Calculated properties

1. SnCdCu$_{2}$Se$_{2}$S$_{2}$(100) surface (C2): the study of adsorption in HSE06 (starting from r2SCAN+rVV10's structures) ΔE_O* (HSE06) 2.63 eV, ΔE_S* (HSE06) 1.30 eV, E$_{ads}$(O) − E$_{ads}$(S) (HSE06) 1.332 eV